Task: estimate the HSE06 on r2SCAN geometries result for an O atom (neighbours Ga at 2.04 Å (which has 5 O), Zn at 2.10 Å (5 O), In at 2.25 Å (5 O), In at 2.29 Å (5 O); 3.76 Å from the defect) at an O vacancy holding one H (charge -1; as H on metal; the missing O was bonded to 2 In and 2 Zn; nearest metals Zn at 1.9 Å, In at 2.0 Å, In at 2.5 Å, Zn at 2.8 Å and In at 3.5 Å) in amorphous InGaZnO4 (cooled at 270 K/ps) (remark: such values missed their lab check; a learned potential made the glass; metals trap two of the electrons, and in HSE06 such forms are almost never as stable as charge +1; includes a lasting rearrangement of the glass).
Answer: nuclear quadrupole coupling constant C_Q of ¹⁷O -2.49 MHz and EFG tensor asymmetry 0.28

Q: What does r2SCAN with semicore states give for an O atom (bonded to 1 In, 1 Ga and 1 Zn at 1.84 to 2.09 Å) in amorphous In-Ga-Zn oxide (In:Ga:Zn = 3:1:2) (defect-free, quenched sample 1) (remark: such values missed their lab check; a learned potential made the glass)?
A: The nuclear quadrupole coupling constant C_Q of ¹⁷O is 5.55 MHz.

Task: estimate the DFT (r2SCAN) result for an O atom (bonded to 2 In and 1 Ga; 2.96 Å from the defect) at an O vacancy (charge 0; the missing O was bonded to 1 In, 1 Ga and 2 Zn; nearest metals Zn at 1.6 Å, Zn at 1.7 Å, In at 2.1 Å, Ga at 2.9 Å and Ga at 3.7 Å) in In-Ga-Zn oxide (amorphous, 1:1:2 metal atomic ratio) (remark: such values missed their lab check; a learned potential made the glass; includes a lasting rearrangement of the glass; the sign means little, as η is near 1).
Answer: nuclear quadrupole coupling constant C_Q of ¹⁷O 4.22 MHz and EFG tensor asymmetry 0.99

Q: What does HSE06 on r2SCAN geometries give for an O atom (bonded to 2 Ga and 1 Zn; 3.07 Å from the defect) at interstitial H (charge -1; as H on metal; nearest metals Zn at 1.7 Å, Zn at 1.8 Å, Ga at 2.5 Å, Zn at 3.1 Å and Ga at 3.3 Å) in amorphous Ga-Zn oxide (Ga:Zn = 1:1) (remark: such values missed their lab check; a learned potential made the glass; usually not the lowest form at this charge)?
A: The nuclear quadrupole coupling constant C_Q of ¹⁷O is 5.70 MHz.

Q: What does LAK on r2SCAN geometries give for an O atom (bonded to 1 In, 1 Ga and 1 Zn; 3.46 Å from the defect) at interstitial H (charge -1; as H on metal; nearest metals In at 2.0 Å, In at 2.0 Å, In at 2.5 Å, In at 3.0 Å and Zn at 3.1 Å) in amorphous In-Ga-Zn oxide (In:Ga:Zn = 10:1:1) (remark: such values missed their lab check; a learned potential made the glass; usually not the lowest form at this charge)?
A: The nuclear quadrupole coupling constant C_Q of ¹⁷O is 5.29 MHz.

Q: What does DFT (r2SCAN) give for an O atom (bonded to 2 In and 2 Ga at 1.88 to 2.47 Å) in amorphous In-Ga-Zn oxide (In:Ga:Zn = 2:1:1) (defect-free, quenched sample 3) (remark: such values missed their lab check; a learned potential made the glass)?
A: The nuclear quadrupole coupling constant C_Q of ¹⁷O is -2.53 MHz and the EFG tensor asymmetry is 0.81.

Q: What does LAK on r2SCAN geometries give for an O atom (bonded to 1 In and 2 Ga; 3.57 Å from the defect) at an O vacancy holding one H (charge +1; as H on metal; the missing O was bonded to 2 In and 2 Ga; nearest metals Ga at 1.8 Å, Ga at 2.2 Å, In at 2.3 Å, In at 2.7 Å and Ga at 3.5 Å) in amorphous In-Ga oxide (In:Ga = 1:2) (remark: such values missed their lab check; a learned potential made the glass; includes a lasting rearrangement of the glass)?
A: The nuclear quadrupole coupling constant C_Q of ¹⁷O is 4.75 MHz.

Task: estimate the DFT (r2SCAN) result for an O atom (bonded to 3 In and 1 Ga; 2.89 Å from the defect) at an O vacancy (charge 0; the missing O was bonded to 2 In, 1 Ga and 1 Zn; nearest metals In at 1.7 Å, Zn at 1.9 Å, In at 2.5 Å, Ga at 2.6 Å and Zn at 3.5 Å) in In-Ga-Zn oxide (amorphous, 4:2:3 metal atomic ratio) (remark: such values missed their lab check; a learned potential made the glass; it may ionize in a larger cell; the sign means little, as η is near 1).
Answer: nuclear quadrupole coupling constant C_Q of ¹⁷O 3.07 MHz and EFG tensor asymmetry 0.90

Q: What does DFT (r2SCAN) give for an O atom (bonded to 3 In and 1 Zn; 3.17 Å from the defect) at an O vacancy holding one H (charge -1; as H on metal; the missing O was bonded to 3 In and 1 Ga; nearest metals Ga at 2.3 Å, In at 2.3 Å, In at 2.4 Å, In at 2.5 Å and Zn at 3.1 Å) in In-Ga-Zn oxide (amorphous, 1:2:1 metal atomic ratio) (remark: such values missed their lab check; a learned potential made the glass; it may ionize in a larger cell; metals trap two of the electrons, and in HSE06 such forms are almost never as stable as charge +1; includes a lasting rearrangement of the glass; the sign means little, as η is near 1)?
A: The nuclear quadrupole coupling constant C_Q of ¹⁷O is -2.22 MHz and the EFG tensor asymmetry is 0.96.

Task: estimate the DFT (r2SCAN) result for an O atom (bonded to 3 In and 1 Zn at 2.02 to 2.40 Å) in In-Ga-Zn oxide (amorphous, 5:1:3 metal atomic ratio) (defect-free, melt-quenched sample 1) (remark: such values missed their lab check; a learned potential made the glass).
Answer: nuclear quadrupole coupling constant C_Q of ¹⁷O 3.24 MHz and EFG tensor asymmetry 0.31

Task: estimate the DFT (r2SCAN) result for an O atom (bonded to 1 In, 1 Ga and 2 Zn; 3.32 Å from the defect) at interstitial H (charge +1; as a hydroxyl; nearest metals Zn at 2.2 Å, Zn at 2.4 Å, Ga at 2.4 Å, Zn at 2.5 Å and Zn at 2.5 Å) in In-Ga-Zn oxide (amorphous, 1:3:2 metal atomic ratio) (remark: such values missed their lab check; a learned potential made the glass).
Answer: nuclear quadrupole coupling constant C_Q of ¹⁷O -3.21 MHz and EFG tensor asymmetry 0.67

Q: What does DFT (r2SCAN) give for an O atom (bonded to 2 In and 1 Zn; to 1 In, 1 Ga and 1 Zn without the defect; 2.05 Å from the defect) at an O vacancy holding one H (charge -1; as H on metal; the missing O was bonded to 1 In, 1 Ga and 1 Zn; nearest metals In at 1.7 Å, In at 2.0 Å, In at 2.3 Å, Zn at 2.3 Å and Zn at 3.7 Å) in In-Ga-Zn oxide (amorphous, 5:1:6 metal atomic ratio) (remark: such values missed their lab check; a learned potential made the glass; the structure isn't a minimum in HSE06; metals trap two of the electrons, and in HSE06 such forms are almost never as stable as charge +1)?
A: The nuclear quadrupole coupling constant C_Q of ¹⁷O is 3.79 MHz and the EFG tensor asymmetry is 0.84.